Calculated properties

crystal & symmetry & system & method & remark & result \\
\hline
m-O$_2$Zr & - & Rh$_{\mathrm{Zr}}$, net magnetization 1 μB (q = -4), 0 μB (q = -5), metastable geometry for q = -4 & r2SCAN & one charge is never the lowest (negative U); it has rearranged away from the named sites; a lower electronic state was found; such values missed their lab check & relaxation energy in charge state -4, from the equilibrium geometry of charge state -5 1.03 eV; relaxation energy in charge state -5, from the equilibrium geometry of charge state -4 1.51 eV \\
monoclinic HfO2 & P21/c & interstitial H next to interstitial N, net spin 0 μB at charge +2 and 1 μB at charge +1, in a metastable form at charge +2 & HSE06 & one charge is never the lowest (negative U); from an extrapolated curve; such values missed their lab check & relaxation energy in charge state +1, from the equilibrium geometry of charge state +2 4.77 eV \\
beta-Si3N4 & P63/m & Ge on Si's site next to a vacancy of N, on the N site with 3 Si neighbours at a mean 1.73 Å, net spin 0 μB at charge +1 and 1 μB at charge 0, in a metastable form at charge +1 & r2SCAN & such values missed their lab check & relaxation energy in charge state +1, from the equilibrium geometry of charge state 0 0.94 eV; dimensionless Huang–Rhys coupling constant S for the defect relaxing in charge state +1 from its charge 0 geometry 22; effective phonon energy ħΩ in charge state +1, along the +1/0 configuration coordinate 36 meV; relaxation energy in charge state 0, from the equilibrium geometry of charge state +1 0.97 eV; dimensionless Huang–Rhys coupling constant S for the defect relaxing in charge state 0 from its charge +1 geometry 21; effective phonon energy ħΩ in charge state 0, along the +1/0 configuration coordinate 38 meV \\
wurtzite GaN & P63mc & vacancy of Ga, net spin 0 μB at charge +1 and 1 μB at charge 0, in a metastable form at charge 0 & HSE06 & the spin is unsure; may be a broken-symmetry spin state; such values missed their lab check & relaxation energy in charge state +1, from the equilibrium geometry of charge state 0 0.61 eV; dimensionless Huang–Rhys coupling constant S for the defect relaxing in charge state +1 from its charge 0 geometry 16; effective phonon energy ħΩ in charge state +1, along the +1/0 configuration coordinate 33 meV; relaxation energy in charge state 0, from the equilibrium geometry of charge state +1 0.48 eV; dimensionless Huang–Rhys coupling constant S for the defect relaxing in charge state 0 from its charge +1 geometry 12; effective phonon energy ħΩ in charge state 0, along the +1/0 configuration coordinate 32 meV \\
quartz (O$_2$Si) & P3$_2$21 & nearest-neighbor V$_{\mathrm{Si}}$–V$_{\mathrm{O}}$ pair, net magnetization 0 μB (q = +2), 1 μB (q = +1), metastable geometry for q = +1 & r2SCAN & one charge is never the lowest (negative U); an unsure charge correction; such values missed their lab check & relaxation energy in charge state +2, from the equilibrium geometry of charge state +1 1.85 eV; dimensionless Huang–Rhys coupling constant S for the defect relaxing in charge state +2 from its charge +1 geometry 50; effective phonon energy ħΩ in charge state +2, along the +2/+1 configuration coordinate 32 meV; relaxation energy in charge state +1, from the equilibrium geometry of charge state +2 2.54 eV; dimensionless Huang–Rhys coupling constant S for the defect relaxing in charge state +1 from its charge +2 geometry 50; effective phonon energy ħΩ in charge state +1, along the +2/+1 configuration coordinate 47 meV \\
4H-CSi & P6$_3$mc & Cd$_{\mathrm{Si}}$, Si(h) site, total magnetization 1 μ_B (q = -1) and 0 μ_B (q = -2) & HSE06 & such values missed their lab check & relaxation energy in charge state -1, from the equilibrium geometry of charge state -2 0.30 eV; dimensionless Huang–Rhys coupling constant S for the defect relaxing in charge state -1 from its charge -2 geometry 4.5; effective phonon energy ħΩ in charge state -1, along the -1/-2 configuration coordinate 55 meV; relaxation energy in charge state -2, from the equilibrium geometry of charge state -1 0.33 eV; dimensionless Huang–Rhys coupling constant S for the defect relaxing in charge state -2 from its charge -1 geometry 4.8; effective phonon energy ħΩ in charge state -2, along the -1/-2 configuration coordinate 60 meV \\
Si & - & nearest-neighbor V$_{\mathrm{Si}}$–Sb$_{\mathrm{Si}}$ pair, net magnetization 1 μB (q = 0), 0 μB (q = -1), metastable geometry for q = 0 & r2SCAN & the spin is unsure; may be a broken-symmetry spin state; it has rearranged away from the named sites; a lower electronic state was found; such values missed their lab check & relaxation energy in charge state 0, from the equilibrium geometry of charge state -1 0.14 eV; relaxation energy in charge state -1, from the equilibrium geometry of charge state 0 0.39 eV \\
alpha-Al$_2$O$_3$ & - & Au$_{\mathrm{i}}$, net magnetization 0 μB (q = +3), 1 μB (q = +2), metastable geometry for q = +2 & DD-r2SCAN & the same atoms are lower as another defect; such values missed their lab check & relaxation energy in charge state +3, from the equilibrium geometry of charge state +2 1.30 eV; relaxation energy in charge state +2, from the equilibrium geometry of charge state +3 2.75 eV \\